A15 Ta<sub>3</sub>Sn
functional: DFT (LDA)
N(E) within ~0.2 eV of E<sub>F</sub>: 1.182 states/eV per atom

CsCl-type TiRu
functional: DFT-PBEsol
N(E) within ~0.2 eV of E<sub>F</sub>: 0.254 states/eV per atom
mean carrier speed at the Fermi energy: 7.363 10⁵ m/s
polycrystalline shear modulus in the Voigt-Reuss-Hill approximation: 116.8 GPa
VRH-averaged elastic modulus E: 300.5 GPa
elastic stiffness c11: 450.3 GPa
elastic stiffness c12: 126.4 GPa

Ti<sub>3</sub>AlB [No. 221], at the lattice parameters of Ti<sub>3</sub>AlC
functional: DFT-PBEsol
N(E) within ~0.2 eV of E<sub>F</sub>: 0.549 states/eV per atom
direction-averaged ω<sub>p</sub>: 3.486 eV
direction-averaged resistivity scaling figure of merit (ρ<sub>0λ</sub>): 14.00 10⁻¹⁶ Ω m²

LuNiBC [P4/nmm]
functional: DFT-r2SCAN
N(E) within ~0.2 eV of E<sub>F</sub>: 0.171 states/eV per atom

TiWCo<sub>6</sub> [No. 187]
functional: DFT-PBE
N(E) within ~0.2 eV of E<sub>F</sub>: 0.941 states/eV per atom

VAlN2 [P-4m2]
functional: DFT (LDA)
N(E) within ~0.2 eV of E<sub>F</sub>: 0.771 states/eV per atom
mean carrier speed at the Fermi energy: 2.070 10⁵ m/s
spin polarization near E<sub>F</sub>: 38.46 %
maximum site-projected spin moment: 0.895 μ_B

WC-type tantalum arsenide
functional: rev-vdW-DF2
N(E) within ~0.2 eV of E<sub>F</sub>: 0.145 states/eV per atom
direction-averaged ω<sub>p</sub>: 1.805 eV
bare c-axis plasma frequency ω<sub>p</sub>,c: 2.241 eV
direction-averaged resistivity scaling figure of merit (ρ<sub>0λ</sub>): 65.22 10⁻¹⁶ Ω m²
in-plane ρλ product: 80.42 10⁻¹⁶ Ω m²
ρλ product along [001]: 47.32 10⁻¹⁶ Ω m²

NbCo2Al [P4/mmm]
functional: DFT-PBEsol
N(E) within ~0.2 eV of E<sub>F</sub>: 0.723 states/eV per atom
mean carrier speed at the Fermi energy: 3.836 10⁵ m/s
polycrystalline shear modulus in the Voigt-Reuss-Hill approximation: 100.2 GPa
VRH-averaged elastic modulus E: 259.4 GPa
elastic stiffness c11: 334.8 GPa
elastic stiffness c12: 135.7 GPa